Relaxed structures from a DFT study of interstitial H near the interface of amorphous HfO2 on amorphous Al2O3

They can include metastable forms and reference structures, such as a clean host or a free molecule. Learned potentials proposed many of the starting structures, and made any amorphous part.

A periodic cell (Al104HHf80O316, net moment 1 μB), relaxed in HSE06:
501
Lattice="11 11 0 -11 11 0 0 0 23.3476" pbc="T T T"
Al 3.307 7.171 0.003
Al 3.315 18.171 0.02
O 0.755 4.533 0.137
Hf 0.048 6.569 0.212
O 0.761 15.523 0.16
Hf 0.048 17.56 0.259
Hf 1.197 20.525 0.33
Hf 1.186 9.514 0.362
Hf -6.308 13.288 0.424
Hf 4.701 13.304 0.438
O -1.327 3.086 0.502
O 3.755 5.465 0.514
O -8.594 11.196 0.509
O 2.405 11.181 0.541
O -1.322 14.071 0.516
O 3.764 16.461 0.529
O -3.841 7.267 0.606
O 7.139 7.271 0.599
Hf -2.83 12.839 0.796
Hf 8.171 12.851 0.794
Hf -6.474 9.999 0.976
Hf 4.525 9.994 0.957
O 1.745 7.606 1.146
O -0.907 8.261 1.141
Hf -2.912 8.948 1.08
Hf 8.068 8.95 1.075
O 1.743 18.631 1.164
O -0.956 19.225 1.157
O -6.572 7.824 1.335
O 4.423 7.83 1.316
O -2.401 10.985 1.471
O 8.595 10.995 1.466
O -3.534 4.978 1.577
O -3.541 15.99 1.592
O 0.995 1.965 1.666
O 1.005 12.95 1.698
O -4.671 9.823 1.79
O 6.323 9.834 1.79
Hf -5.657 5.815 1.867
Hf 5.344 5.808 1.85
O -5.947 14.745 1.944
O -0.812 5.673 2.004
O -6.602 12.129 1.986
O 4.401 12.16 2.004
O 5.06 14.758 1.967
O -0.826 16.627 2.012
Hf 0.081 3.795 2.139
Hf 0.076 14.781 2.164
O 0.844 20.915 2.323
O 0.904 9.833 2.375
O -7.605 9.927 2.618
O 3.447 9.941 2.626
O -3.941 12.751 2.606
O 7.052 12.765 2.604
Hf -8.656 11.737 2.737
Hf 2.363 11.723 2.763
Hf 2.908 8.006 3.048
O 1.634 4.412 3.063
O 1.626 15.43 3.087
Hf 2.887 18.988 3.066
Hf -0.355 19.409 3.148
Hf -0.323 8.283 3.155
O -2.544 9.012 3.159
O 8.447 9.052 3.16
Hf -2.567 5.266 3.307
O 3.904 6.282 3.308
Hf -2.569 16.27 3.337
O 3.889 17.264 3.318
Hf -3.597 10.884 3.364
Hf 7.402 10.904 3.363
O -1.445 3.505 3.533
O -4.389 6.455 3.502
O -1.459 14.486 3.537
O -4.407 17.466 3.491
O 1.217 7.157 3.697
Hf -5.699 13.639 3.661
Hf 5.299 13.625 3.668
O 1.146 18.252 3.705
O -7.508 12.83 4.121
O 3.492 12.825 4.146
O -1.574 6.942 4.206
O -1.574 17.983 4.169
O -3.888 3.98 4.346
O -3.914 14.952 4.329
O -9.732 11.877 4.437
O -2.016 11.548 4.475
O 8.971 11.592 4.482
O 1.281 11.832 4.463
Hf 2.597 5.184 4.609
O -6.488 15.242 4.588
O 4.543 15.226 4.625
Hf 2.642 16.124 4.633
Hf -3.527 7.923 4.74
Hf 7.478 7.938 4.73
O -4.635 9.732 4.703
O 6.373 9.758 4.715
O -7.76 8.526 4.936
O 3.253 8.549 4.921
O -0.215 9.121 4.979
Hf -2.599 13.494 5.044
O -0.246 20.191 4.99
O -4.529 12.543 5.14
Hf 8.399 13.532 5.072
O 6.468 12.58 5.164
Hf -0.222 11.077 5.489
Hf 10.775 11.137 5.487
O 1.914 3.534 5.583
O 1.918 14.495 5.593
Hf -5.273 16.558 5.608
Hf -5.256 5.547 5.674
O -3.23 17.026 5.706
O -3.244 6.061 5.805
O -5.233 7.576 5.862
O 5.785 7.587 5.865
Hf -6.345 9.278 6.009
Hf 4.66 9.28 6.015
O 1.356 17.045 6.044
O 1.329 6.064 6.074
Hf -0.49 7.199 6.148
O -6.814 11.257 6.067
O 4.19 11.264 6.096
Hf -8.356 12.637 6.08
Hf 2.63 12.607 6.112
O -0.916 16.085 6.122
Hf -0.439 18.181 6.063
O -0.715 2.098 6.204
O -0.935 5.124 6.206
O -2.418 8.616 6.229
O 8.572 8.607 6.229
O -0.711 13.047 6.18
O 3.823 5.878 6.443
O 3.83 16.858 6.47
O -9.585 11.035 6.82
O 1.412 11.003 6.844
O -2.882 3.197 6.932
O -2.873 14.163 6.899
Hf 0.661 4.142 7.04
O -6.633 13.809 6.968
O 4.356 13.819 7.015
Hf 0.65 15.125 7.028
Hf -5.335 12.223 7.175
Hf 5.662 12.248 7.2
O 0.935 19.206 7.305
O 0.924 8.196 7.355
O -1.09 10.6 7.423
O 9.906 10.637 7.402
Hf -2.565 5.126 7.538
O -3.257 11.798 7.512
O 7.741 11.836 7.536
O -4.697 16.012 7.484
Hf -2.554 16.107 7.461
O -4.712 5.017 7.565
Hf -3.063 9.813 7.618
Hf 7.939 9.843 7.585
Hf 2.578 6.944 7.673
O -5.103 10.102 7.661
O 5.897 10.127 7.678
Hf 2.572 17.949 7.658
O 1.618 2.43 7.825
O -7.289 8.693 7.833
O 3.723 8.69 7.832
O 1.605 13.416 7.847
O -1.391 17.921 7.834
O -1.435 6.975 7.932
Hf -1.562 1.809 8.106
Hf -1.563 12.784 8.081
O 1.551 5.318 8.429
Hf 0.647 9.928 8.389
O -0.922 14.79 8.412
O 1.489 16.348 8.411
Hf 0.648 20.941 8.35
O -0.918 3.813 8.451
O -7.117 11.796 8.635
Hf -6.089 15.026 8.577
Hf 4.883 15.027 8.638
O 3.879 11.797 8.675
O -4.978 13.36 8.896
O 6.007 13.357 8.943
O 4.147 5.883 9.265
O 4.092 16.889 9.284
O -0.016 0.805 9.375
O -2.6 9.223 9.421
O 8.415 9.23 9.364
Hf -6.721 9.949 9.404
Hf 4.317 9.938 9.405
O -0.002 11.795 9.387
O -2.598 16.473 9.516
O -2.577 5.485 9.599
Hf -8.781 12.661 9.599
Hf 2.218 12.654 9.63
O 3.26 3.485 9.687
O -8.873 10.349 9.711
O 2.143 10.337 9.744
O 3.189 14.51 9.704
Hf -1.554 18.318 9.847
O 2.264 18.313 9.943
O 0.012 19.667 9.9
O -2.086 2.195 10.046
Hf -1.575 7.335 9.955
O 2.299 7.29 9.953
O -5.24 8.466 10.021
O 5.835 8.468 9.984
O 0.018 8.662 9.959
O -2.12 13.163 9.996
Hf 2.258 5.191 10.311
Hf 2.173 16.217 10.295
O -5.112 10.964 10.359
O 5.876 10.951 10.427
O 0.88 3.679 10.498
Hf -1.411 15.037 10.515
Hf -1.358 4.051 10.551
O 0.791 14.762 10.559
Hf 4.568 7.144 10.82
Hf -6.551 7.168 10.834
Hf -5.397 12.907 10.848
O -5.34 14.984 10.766
O 5.644 14.989 10.8
Hf 5.597 12.897 10.892
O -0.361 6.005 10.999
O -0.454 17.027 10.991
Hf -3.785 9.612 11.077
Hf 7.269 9.594 11.06
O -7.391 8.998 11.232
O 3.689 8.972 11.21
O -7.264 12.437 11.225
Hf -0.794 0.866 11.322
Hf -0.81 11.833 11.315
O 3.715 12.493 11.261
Hf 1.506 19.893 11.349
Hf 1.582 8.917 11.352
O -2.587 18.865 11.488
O 1.319 1.371 11.567
O -2.707 7.837 11.578
O 1.286 12.433 11.598
O -2.756 11.251 11.785
O 8.26 11.268 11.757
Al -4.476 4.804 12.05
O 3.361 5.931 11.986
O -4.994 6.513 12.037
O 6.181 6.501 11.996
O -2.739 15.425 12.036
Al -4.466 15.76 12.037
O 3.177 16.947 12.008
O -2.736 4.497 12.066
O 0 10.104 12.119
O -0.83 13.693 12.117
O -0.023 21.108 12.097
O -0.731 2.757 12.16
Al 1.015 3.078 12.186
Al 0.872 14.162 12.235
Al 0.14 6.131 12.683
Al -8.214 12.105 12.71
Al 2.741 12.2 12.743
O 6.471 13.045 12.709
O -4.547 13.053 12.685
O 1.298 7.436 12.792
Al -0.259 17.254 12.754
O 1.093 18.442 12.815
O 1.104 4.715 12.929
Al -3.807 7.45 13.024
O 6.869 9.081 12.994
O -4.367 9.175 12.997
Al -3.489 18.318 12.962
O 0.649 15.766 13.1
O -8.888 10.424 13.237
O 2.139 10.436 13.218
Al -2.899 12.308 13.339
Al 8.102 12.27 13.331
O 2.308 2.727 13.402
O 2.23 13.893 13.375
Al 2.873 6.564 13.616
O -6.724 11.562 13.635
O 9.834 11.722 13.64
O -1.924 17.311 13.553
Al 2.692 17.59 13.626
O 4.246 11.636 13.661
O -1.184 11.723 13.679
O -4.412 4.608 13.839
O -1.212 5.819 13.759
H -1.839 6.614 13.785
O -4.412 15.584 13.831
Al -2.604 4.448 13.948
Al 0.329 10.652 13.88
Al 0.33 21.647 13.881
O -7.534 8.183 14.04
O 3.602 8.185 13.988
Al -2.625 15.528 13.962
Al -5.395 12.532 14.178
Al 5.628 12.525 14.207
O -2.388 2.74 14.285
Al -7.455 10.002 14.304
Al 3.59 10.004 14.267
O -2.379 13.793 14.285
O 4.414 5.863 14.497
O 7.016 11.436 14.53
O -4.007 11.473 14.545
O 4.325 16.849 14.514
Al 1.607 4.032 14.641
O 6.77 7.308 14.735
Al -4.275 9.718 14.703
Al 6.839 9.672 14.67
Al 1.51 15.077 14.688
O -4.438 7.406 14.826
O 0.828 1.157 14.922
Al -0.77 2.093 14.879
O 0.853 12.176 14.893
Al -0.791 13.102 14.906
O 1.985 5.811 15.039
Al 4.925 7.537 15.039
Al -6.239 7.52 15.094
Al -5.583 15.597 15.125
Al 5.386 15.612 15.114
O 1.912 16.832 15.086
O -0.125 3.788 15.229
O -0.223 9.62 15.207
O -0.204 20.612 15.209
O 5.187 9.499 15.308
O -0.183 14.796 15.34
O -5.917 9.517 15.37
O -5.773 13.794 15.378
O 5.228 13.805 15.375
O -2.853 9.22 15.63
O 8.223 9.16 15.639
O -2.624 5.177 15.741
O -7.965 10.833 15.793
O 3.061 10.791 15.777
O -2.589 16.189 15.796
Al -2.894 7.38 15.893
Al -2.796 18.285 15.899
O 2.422 3.182 15.991
Al -8.84 12.347 16.046
Al 2.184 12.327 16.04
O 2.387 14.178 15.993
O -1.124 7.107 16.219
O -1.032 18.06 16.216
Al -0.796 5.187 16.318
Al -1.712 10.422 16.345
O -1.376 12.211 16.319
O 9.617 12.203 16.293
Al 9.313 10.407 16.355
Al -0.761 16.17 16.439
Al 0.001 8.444 16.506
Al 0.033 19.442 16.509
O 4.334 7.358 16.69
Al 2.222 6.24 16.778
O -6.803 7.328 16.753
Al 2.27 17.256 16.828
O -5.154 15.877 16.877
O 5.832 15.884 16.869
Al -6.69 10.332 17.018
Al 4.344 10.303 16.998
O 1.59 7.913 17.128
Al 5.496 13.406 17.147
Al -5.501 13.409 17.158
O 1.588 18.914 17.171
Al -3.371 4.654 17.3
O 0.666 5.506 17.279
O 5.287 11.735 17.3
O 7.234 13.847 17.35
Al -3.369 15.662 17.341
O -5.719 11.74 17.361
O -3.762 13.853 17.371
O 0.715 16.489 17.363
O -3.706 7.183 17.486
Al 8.5 12.655 17.543
O -3.644 18.159 17.494
O -0.679 9.708 17.624
O -3.007 10.989 17.613
O 8.011 10.976 17.612
Al -2.498 12.659 17.568
O -0.654 20.7 17.634
O 2.47 12.538 17.748
Al 2.53 3.388 17.779
Al -5.446 7.63 17.835
Al 5.622 7.638 17.827
O -8.542 12.556 17.754
Al 2.522 14.376 17.784
O -1.445 4.37 17.864
O 3.161 5.187 17.871
O -1.424 15.374 17.939
O 3.174 16.15 17.906
O -5.512 9.346 18.047
O 5.526 9.354 18.041
O -8.072 10.082 18.212
O 2.954 10.063 18.197
Al 4.874 4.999 18.43
O -6.612 14.186 18.402
O 4.403 14.157 18.411
Al 4.891 15.971 18.444
Al 2.103 8.649 18.663
Al -4.152 10.262 18.693
Al 6.878 10.256 18.705
Al 2.094 19.663 18.692
O 1.142 3.564 18.916
O -3.392 5.129 19.039
Al 0.116 5.065 18.969
O 1.156 14.532 18.959
Al 0.156 16.041 19.039
O -1.879 2.055 19.113
O -1.869 13.053 19.135
O -3.382 16.129 19.079
O -5.716 6.572 19.181
O 5.305 6.584 19.171
Al -3.006 6.975 19.244
Al -0.315 10.38 19.226
Al 2.683 11.502 19.247
Al -0.315 21.387 19.235
Al -8.337 11.523 19.256
Al -2.989 17.969 19.278
O -1.279 6.854 19.465
O -3.349 8.874 19.489
O 7.65 8.863 19.507
O -1.272 17.877 19.521
Al -2.195 3.84 19.551
O 0.658 8.978 19.642
O 0.857 11.624 19.566
O -10.162 11.651 19.562
Al -2.183 14.839 19.59
O 0.662 19.997 19.687
O 1.112 6.255 19.914
O 3.043 7.932 19.939
O 1.118 17.256 19.97
O 3.043 18.936 19.955
O -4.301 11.436 20.093
O 6.7 11.436 20.091
Al 0.98 2.338 20.179
Al 1.003 13.298 20.209
O -8.266 13.022 20.272
O 2.755 12.993 20.281
O -5.651 15.444 20.262
O 5.354 15.438 20.264
Al -0.009 7.544 20.42
O -1.552 10.786 20.386
O 9.437 10.794 20.383
Al -7.029 14.228 20.382
Al 3.974 14.219 20.385
O -0.746 4.226 20.512
O -7.233 10.665 20.541
O 3.783 10.651 20.531
Al -2.739 12.281 20.527
Al 8.26 12.292 20.517
Al 0.004 18.556 20.466
O -0.737 15.225 20.555
Al 2.676 6.323 20.757
O 7.831 14.05 20.839
Al 2.692 17.321 20.786
O -3.171 14.04 20.855
Al -5.283 6.098 20.973
Al 5.718 6.096 20.976
O -3.745 6.994 20.97
O -3.746 17.992 20.995
O 2.979 4.553 21.105
Al -7.026 8.908 21.14
Al 3.974 8.899 21.135
O 2.988 15.543 21.126
Al -3.753 8.731 21.195
Al 7.241 8.728 21.213
Al -5.722 11.317 21.246
Al 5.28 11.321 21.25
O -5.943 13.258 21.417
O 5.067 13.256 21.419
O -5.34 9.386 21.514
O 5.658 9.388 21.544
Al -4.619 14.5 21.636
Al 6.385 14.502 21.629
O -6.678 6.978 21.715
O 4.319 6.984 21.704
O 0.479 2.44 21.899
O 0.493 13.421 21.922
O 0.035 8.065 22.128
Al -1.459 10.632 22.128
Al 9.535 10.648 22.126
O 0.068 19.085 22.176
Al -0.632 3.885 22.334
O -2.518 12.019 22.303
O 8.476 12.033 22.298
O -4.599 5.112 22.393
O 1.936 6.365 22.404
O -2.62 9.321 22.426
O 8.383 9.329 22.429
Al -0.618 14.878 22.363
O -4.602 16.107 22.402
O 1.945 17.359 22.436
O -1.561 5.535 22.71
O -1.554 16.54 22.732
O -7.867 8.984 22.787
O 3.115 8.984 22.776
Al 2.507 4.586 22.881
O 0.067 10.945 22.895
O -10.929 10.962 22.871
Al 2.512 15.582 22.9
O -5.828 11.398 23.022
O 5.165 11.414 23.028
O -8.17 13.827 23.218
O 2.834 13.821 23.239
Al 1.35 1.589 23.272
Al -3.223 5.731 23.324
Al 1.36 12.583 23.303
O -4.38 13.729 23.291
O 6.624 13.744 23.29
Al -3.222 16.733 23.334

A periodic cell (Al104HHf80O316, charge -1), relaxed in HSE06:
501
Lattice="11 11 0 -11 11 0 0 0 23.3476" pbc="T T T"
Al 3.314 18.165 0.007
O 0.748 4.529 0.139
Hf 0.025 6.564 0.165
O 0.755 15.517 0.153
Hf 0.036 17.553 0.255
Hf 1.199 20.521 0.324
Hf 1.17 9.511 0.383
Hf -6.307 13.284 0.416
Hf 4.699 13.307 0.437
O -1.331 3.062 0.525
O 3.734 5.466 0.501
O -8.596 11.195 0.501
O 2.394 11.175 0.547
O -1.323 14.061 0.51
O 3.757 16.455 0.524
O 7.092 7.241 0.614
O -3.828 7.264 0.597
Hf -2.837 12.837 0.78
Hf 8.164 12.828 0.795
Hf 4.51 9.983 0.939
Hf -6.476 9.996 0.965
O 1.723 7.587 1.128
O -0.887 8.281 1.113
Hf -2.909 8.947 1.065
Hf 8.036 8.923 1.084
O 1.732 18.622 1.157
O -0.994 19.189 1.164
O -6.576 7.818 1.327
O 4.4 7.827 1.298
O -2.403 10.986 1.463
O 8.572 10.968 1.471
O -3.548 4.979 1.581
O -3.541 15.967 1.576
O 1.006 1.972 1.669
O 1.001 12.94 1.699
Hf 5.338 5.816 1.832
O -4.67 9.818 1.772
O 6.298 9.82 1.793
Hf -5.666 5.812 1.865
O -5.949 14.746 1.932
O -0.82 5.693 2.005
O -6.603 12.125 1.977
O 4.391 12.168 2.005
O 5.053 14.758 1.966
O -0.832 16.61 2.009
Hf 0.076 3.806 2.138
Hf 0.07 14.771 2.164
O 0.832 20.9 2.315
O 0.914 9.805 2.391
O -7.615 9.924 2.602
O 3.448 9.939 2.616
O -3.948 12.745 2.594
O 7.042 12.755 2.601
Hf -8.656 11.74 2.734
Hf 2.365 11.72 2.768
Hf 2.902 8.003 3.036
O 1.627 4.408 3.072
Hf -0.323 8.229 3.14
O -2.542 8.999 3.141
O 1.619 15.422 3.086
Hf 2.874 18.986 3.056
Hf -0.37 19.402 3.143
O 8.426 9.039 3.165
Hf -2.582 5.263 3.312
O 3.902 6.283 3.298
Hf -3.594 10.879 3.346
Hf -2.578 16.259 3.319
O 3.875 17.261 3.31
Hf 7.384 10.892 3.367
O -1.451 3.51 3.534
O -4.405 6.455 3.501
O -1.464 14.475 3.533
O -4.405 17.457 3.476
O 1.23 7.124 3.705
Hf -5.701 13.643 3.653
Hf 5.294 13.624 3.666
O 1.135 18.25 3.7
O -7.514 12.837 4.111
O -1.58 6.935 4.209
O 3.488 12.822 4.152
O -1.586 17.97 4.167
O -3.902 3.969 4.336
O -3.917 14.947 4.325
O -9.735 11.87 4.43
O -2.023 11.537 4.471
O 8.962 11.58 4.471
O 1.277 11.826 4.464
Hf 2.588 5.193 4.611
O -6.495 15.245 4.582
O 4.535 15.227 4.622
Hf 2.635 16.122 4.631
Hf -3.528 7.924 4.734
Hf 7.463 7.923 4.732
O -4.64 9.73 4.681
O 6.359 9.745 4.724
O -7.763 8.53 4.923
O 3.251 8.553 4.905
O -0.21 9.098 4.961
Hf -2.602 13.486 5.045
O -0.262 20.184 4.984
O -4.536 12.549 5.14
Hf 8.392 13.522 5.063
O 6.459 12.566 5.155
Hf -0.226 11.056 5.485
Hf 10.767 11.132 5.48
O 1.904 3.542 5.585
O 1.914 14.493 5.593
Hf -5.282 16.543 5.625
Hf -5.264 5.551 5.668
O -3.246 17.023 5.72
O -3.248 6.049 5.783
O -5.229 7.583 5.864
O 5.762 7.571 5.857
Hf -6.349 9.284 5.998
Hf 4.646 9.27 6.023
O 1.347 17.045 6.038
O 1.338 6.066 6.105
O -6.821 11.262 6.055
O 4.181 11.257 6.096
Hf -8.365 12.641 6.074
Hf 2.621 12.6 6.115
O -0.921 16.082 6.123
Hf -0.45 18.177 6.059
O -0.732 2.083 6.192
O -0.926 5.135 6.209
Hf -0.484 7.207 6.162
O -2.422 8.621 6.221
O 8.557 8.598 6.229
O -0.718 13.033 6.173
O 3.821 5.85 6.474
O 3.824 16.873 6.459
O -9.594 11.036 6.814
O 1.404 10.995 6.843
O -2.892 3.196 6.916
O -2.873 14.162 6.897
O -6.653 13.813 6.962
O 4.361 13.822 7.015
Hf 0.65 15.129 7.028
Hf 0.668 4.155 7.061
Hf -5.345 12.228 7.176
Hf 5.653 12.245 7.2
O 0.929 19.207 7.294
O 0.926 8.193 7.374
O -1.093 10.596 7.417
O 9.898 10.629 7.39
Hf -2.563 5.126 7.527
O -3.262 11.801 7.519
O 7.733 11.834 7.529
O -4.705 16 7.501
Hf -2.56 16.103 7.466
O -4.713 5.023 7.555
Hf -3.068 9.815 7.617
Hf 7.933 9.84 7.584
O -5.108 10.108 7.644
Hf 2.575 6.918 7.72
O 5.891 10.124 7.677
Hf 2.565 17.961 7.651
O 1.616 2.429 7.819
O -7.295 8.703 7.82
O 3.721 8.675 7.847
O 1.602 13.415 7.846
O -1.393 17.92 7.833
O -1.445 6.983 7.931
Hf -1.57 1.806 8.098
Hf -1.561 12.78 8.079
Hf 0.642 20.942 8.347
O -0.935 3.81 8.431
Hf 0.641 9.927 8.403
O -0.92 14.79 8.408
O 1.502 16.346 8.402
O 1.546 5.301 8.475
O -7.126 11.799 8.622
Hf -6.131 15.035 8.572
Hf 4.899 15.027 8.643
O 3.872 11.795 8.663
O -5.002 13.375 8.886
O 6.009 13.352 8.947
O 4.12 5.896 9.255
O 4.116 16.887 9.296
O -0.031 0.796 9.364
O -2.598 9.234 9.414
O 8.42 9.241 9.364
Hf 4.316 9.942 9.409
Hf -6.726 9.953 9.401
O -0.006 11.797 9.385
O -2.6 16.477 9.515
O -2.579 5.481 9.583
Hf -8.796 12.668 9.597
Hf 2.221 12.655 9.63
O 3.246 3.49 9.743
O -8.879 10.347 9.705
O 2.141 10.338 9.746
O 3.202 14.509 9.695
Hf -1.555 18.323 9.847
O 2.27 18.313 9.924
O 0.016 19.659 9.89
O -2.097 2.194 10.038
Hf -1.583 7.329 9.97
O 2.257 7.271 9.982
O -5.241 8.473 10.002
O 5.848 8.485 9.978
O 0.008 8.661 9.966
O -2.118 13.169 9.993
O -5.11 10.974 10.337
Hf 2.195 16.222 10.286
O 0.844 3.622 10.441
Hf 2.208 5.188 10.405
O 5.871 10.959 10.431
Hf -1.357 4.051 10.542
Hf -1.404 15.043 10.512
O 0.806 14.775 10.552
Hf 4.583 7.141 10.798
Hf -6.523 7.169 10.844
Hf -5.418 12.912 10.838
O -5.345 14.993 10.759
O 5.673 14.998 10.807
Hf 5.613 12.906 10.904
O -0.394 5.996 11.042
O -0.463 17.029 10.991
Hf -3.787 9.617 11.072
Hf 7.271 9.603 11.061
O -7.384 8.993 11.224
O 3.685 8.96 11.193
O -7.272 12.392 11.214
Hf -0.808 0.86 11.318
Hf -0.816 11.847 11.317
O 3.725 12.502 11.255
Hf 1.511 19.89 11.346
Hf 1.57 8.896 11.363
O -2.737 7.843 11.547
O -2.574 18.881 11.492
O 1.308 1.347 11.555
O 1.293 12.445 11.593
O -2.759 11.261 11.776
O 8.246 11.286 11.757
O 3.425 5.962 11.985
O 6.202 6.511 11.972
O -2.737 15.426 12.028
Al -4.461 15.769 12.021
O 3.184 16.949 12.001
Al 1.013 3.057 12.148
O -2.7 4.554 12.063
Al -4.446 4.819 12.061
O -4.969 6.527 12.051
O 0.002 10.117 12.11
O -0.817 13.713 12.108
O -0.035 21.093 12.082
O -0.732 2.753 12.151
Al 0.886 14.175 12.229
O 1.269 4.738 12.73
Al -8.226 12.067 12.697
Al 2.75 12.21 12.738
O -4.569 13.047 12.673
O 6.48 13.072 12.72
Al 0.115 6.076 12.752
O 1.28 7.414 12.795
Al -0.259 17.254 12.751
O 1.092 18.438 12.804
O 6.87 9.086 12.992
O -4.365 9.194 12.989
Al -3.485 18.324 12.958
Al -3.784 7.476 13.056
O 0.663 15.775 13.099
O -8.89 10.38 13.203
O 2.144 10.448 13.207
Al -2.917 12.304 13.335
Al 8.113 12.296 13.343
O 2.312 2.696 13.365
O 2.242 13.902 13.37
Al 2.867 6.565 13.592
O 9.835 11.707 13.627
O -1.922 17.311 13.552
Al 2.685 17.571 13.62
O -6.755 11.56 13.655
O 4.253 11.645 13.658
O -1.185 11.746 13.655
O -4.348 4.659 13.846
O -4.412 15.605 13.815
Al -2.518 4.487 13.932
O -0.999 5.55 13.947
H -2.452 7.191 13.94
Al 0.332 10.68 13.863
Al 0.324 21.615 13.867
O -7.552 8.165 14.034
O 3.588 8.189 13.988
Al -2.63 15.533 13.956
Al -5.411 12.526 14.173
Al 5.635 12.533 14.212
O -2.353 2.756 14.284
Al -7.471 9.981 14.308
Al 3.59 10.01 14.259
O -2.391 13.799 14.27
O 4.4 5.868 14.499
O 7.024 11.445 14.526
O -4.024 11.472 14.536
O 4.322 16.82 14.515
Al 1.696 3.953 14.595
O 6.77 7.305 14.726
Al -4.306 9.709 14.708
Al 6.84 9.683 14.665
Al 1.516 15.079 14.693
O -4.519 7.447 14.832
O 0.852 1.099 14.886
Al -0.736 2.065 14.866
O 0.851 12.201 14.879
Al -0.8 13.115 14.893
O 1.96 5.763 14.979
Al 4.922 7.544 15.031
Al -6.274 7.501 15.092
Al -5.581 15.608 15.11
Al 5.442 15.63 15.117
O 1.912 16.834 15.092
O 0.018 3.662 15.192
O -0.222 9.677 15.192
O -0.214 20.585 15.199
O 5.184 9.511 15.287
O -0.187 14.805 15.333
O -5.95 9.533 15.37
O -5.751 13.81 15.353
O 5.253 13.823 15.362
O -2.874 9.243 15.615
O 8.214 9.157 15.642
O -2.591 5.203 15.75
Al -0.705 5.351 15.827
Al -2.876 7.368 15.768
O -8.011 10.776 15.8
O 3.049 10.792 15.767
O -2.595 16.187 15.798
Al -2.799 18.281 15.895
O 2.52 3.13 15.953
Al -8.843 12.308 16.034
Al 2.179 12.331 16.035
O 2.388 14.176 15.995
O -1.099 7.189 16.116
O -1.034 18.052 16.22
Al -1.736 10.433 16.323
O -1.4 12.226 16.299
O 9.643 12.183 16.287
Al 9.311 10.399 16.36
Al -0.755 16.173 16.442
Al 0.003 8.492 16.471
Al 0.034 19.433 16.511
Al 2.138 6.209 16.728
O 4.365 7.378 16.682
O -6.822 7.319 16.756
Al 2.297 17.257 16.835
O -5.171 15.88 16.868
O 5.881 15.868 16.871
Al -6.706 10.33 17.015
Al 4.34 10.308 16.983
O 0.563 5.494 17.116
O 1.581 7.902 17.088
Al -5.517 13.427 17.135
Al 5.529 13.419 17.134
O 1.587 18.91 17.178
Al -3.26 4.632 17.314
O 5.277 11.747 17.262
O -5.762 11.763 17.313
Al -3.388 15.678 17.342
O -3.68 7.193 17.433
O 7.262 13.827 17.351
O -3.775 13.866 17.375
O 0.733 16.482 17.361
O -3.642 18.148 17.492
O -0.685 9.737 17.601
O -3.023 11 17.607
O 8.021 10.982 17.613
Al -2.513 12.667 17.557
Al 8.551 12.665 17.553
O -0.655 20.689 17.635
Al 2.511 3.363 17.746
O -8.592 12.538 17.743
O 2.467 12.53 17.745
O 3.112 5.191 17.812
Al -5.415 7.626 17.791
Al 5.632 7.653 17.826
Al 2.544 14.371 17.784
O -1.484 4.262 17.937
O -1.41 15.385 17.948
O 3.198 16.143 17.917
O -5.51 9.348 18.03
O 5.525 9.371 18.027
O 2.946 10.047 18.183
O -8.077 10.092 18.233
Al 4.821 5.017 18.391
O 4.421 14.148 18.407
O -6.646 14.198 18.379
Al 4.938 15.967 18.435
Al 2.091 8.627 18.633
Al -4.14 10.24 18.687
Al 6.877 10.263 18.695
Al 2.091 19.668 18.692
O 1.111 3.581 18.841
Al 0.017 5.048 18.798
O 1.17 14.519 18.959
Al 0.171 16.021 19.031
O -3.419 5.114 19.056
O -1.871 13.056 19.122
O -3.38 16.133 19.081
O -1.868 1.985 19.155
O -5.682 6.585 19.16
O 5.281 6.584 19.156
Al -3.029 6.946 19.201
Al -0.321 10.372 19.211
Al 2.679 11.487 19.236
Al -0.334 21.387 19.242
Al -8.392 11.539 19.265
Al -3 17.968 19.285
O -1.298 6.786 19.388
O 7.605 8.849 19.504
O -3.339 8.857 19.476
O -1.291 17.908 19.54
Al -2.199 3.799 19.572
O 0.631 8.946 19.6
O 0.858 11.607 19.57
O -10.212 11.677 19.571
Al -2.183 14.84 19.583
O 0.665 20.007 19.695
O 1.083 6.214 19.808
O 3.011 7.917 19.928
O 3.038 18.927 19.948
O 1.105 17.253 19.968
O -4.309 11.428 20.078
O 6.679 11.414 20.098
Al 0.901 2.402 20.158
O -8.322 13.054 20.247
Al 1.011 13.283 20.207
O -5.674 15.44 20.241
Al -0.04 7.49 20.345
O 2.76 12.978 20.274
O 5.338 15.443 20.266
O 9.406 10.727 20.399
O -1.562 10.783 20.365
Al -7.056 14.227 20.358
Al 3.971 14.217 20.371
O -0.723 4.119 20.535
O 3.769 10.633 20.522
Al -2.747 12.28 20.508
Al 8.244 12.254 20.53
Al 0.001 18.564 20.467
O -7.266 10.678 20.554
O -0.736 15.214 20.554
Al 2.616 6.301 20.71
O -3.186 14.037 20.836
O 7.801 14.013 20.835
Al 2.688 17.311 20.775
Al -5.276 6.1 20.958
Al 5.687 6.09 20.961
O -3.734 6.985 20.968
O -3.774 17.984 20.999
O 2.958 4.552 21.088
Al -7.038 8.91 21.125
Al 3.949 8.877 21.129
O 2.972 15.531 21.121
Al -3.757 8.719 21.178
Al 7.209 8.721 21.213
Al -5.736 11.315 21.229
Al 5.258 11.311 21.249
O -5.965 13.251 21.392
O 5.052 13.256 21.422
O -5.348 9.381 21.481
O 5.628 9.378 21.566
Al -4.641 14.494 21.606
Al 6.372 14.498 21.627
O -6.681 6.968 21.704
O 4.297 6.985 21.692
O 0.487 2.413 21.924
O 0.496 13.407 21.921
O -0.043 7.992 22.056
Al -1.469 10.625 22.104
Al 9.518 10.605 22.138
O 0.06 19.084 22.181
Al -0.634 3.846 22.348
O -2.513 12.022 22.286
O 8.469 12.004 22.306
O -4.61 5.107 22.391
O 1.907 6.359 22.368
O -2.639 9.329 22.413
O 8.349 9.3 22.444
Al -0.62 14.869 22.358
O -4.629 16.094 22.39
O 1.94 17.355 22.427
O -1.578 5.491 22.708
O -1.568 16.532 22.728
O -7.866 8.978 22.781
O 3.081 8.978 22.767
Al 2.496 4.583 22.866
O 0.055 10.912 22.879
Al 2.505 15.579 22.892
O 0.047 21.929 22.885
O -5.829 11.392 23.009
O 5.151 11.415 23.027
O -8.163 13.831 23.213
O 2.829 13.819 23.242
Al 1.367 1.596 23.275
Al -3.232 5.717 23.319
Al 3.282 7.164 23.327
Al 1.37 12.587 23.305
O -4.386 13.72 23.265
O 6.624 13.737 23.291
Al -3.244 16.718 23.317
